Computed values

Q: What does r2SCAN give for Rh on Te's site in α-TeO2 (P41212) (remark: this charge state isn't settled)?
A: The net atomic charge of Rh from Bader analysis, defect charge state 0 is 1.60 e.